Ir$_{7}$V$_{3}$ in C2/m, monoclinic by r²SCAN → imaginary part of the interband dielectric function at 0.5 eV 92, imaginary part of the interband dielectric function at 0.75 eV 65, imaginary part of the interband dielectric function at 1 eV 63, imaginary part of the interband dielectric function at 1.25 eV 57, imaginary part of the interband dielectric function at 1.5 eV 56, imaginary part of the interband dielectric function at 2 eV 45
SrAu2ZnIn in I-4m2 by r²SCAN → imaginary part of the interband dielectric function at 0.5 eV 55, imaginary part of the interband dielectric function at 0.75 eV 30, imaginary part of the interband dielectric function at 1 eV 34, imaginary part of the interband dielectric function at 1.25 eV 22, imaginary part of the interband dielectric function at 1.5 eV 19, imaginary part of the interband dielectric function at 2 eV 15
YIr2In7 in I4/mmm by r²SCAN → imaginary part of the interband dielectric function at 3 eV 13, imaginary part of the interband dielectric function at 5 eV 7.3
IrZr$_{6}$C$_{4}$ in Cmcm, orthorhombic by r²SCAN → imaginary part of the interband dielectric function at 3 eV 13, imaginary part of the interband dielectric function at 5 eV 10